First-principles data

## copper(II) metasilicate (Pmma, No. 51), -2.4% biaxial strain in (001), no Poisson relaxation
DFT-LDA results
remark: not the ground state
largest spin moment on one atom: 0.636 μB

## Zr2FeZn3 (P63/mmc, No. 194)
DFT-LDA results
remark: doubtful
largest spin moment on one atom: 1.250 μB